Calculated properties

crystal; system; theory; remark; initial-state In 1s core-level shift (CLS) from the mean In binding energy in the defect-free film [eV]; In 1s BE shift (initial state only, same atom, defective minus pristine) [eV]
a-InGaZnO₄ model prepared by cooling at 3 K/ps; "In atom (bonded to 4 O and 1 H; to 5 O without the defect; 1.91 Å from the defect) at an O vacancy holding two H (charge 0; as two H on metals; the missing O was bonded to 2 In, 1 Ga and 1 Zn; nearest metals Ga at 1.7 Å, Zn at 2.0 Å, In at 2.2 Å, In at 2.6 Å and Zn at 3.3 Å)"; r²SCAN; "not checked against measurements; a learned potential made the glass; with the core hole its sign may differ"; 0.57; 0.53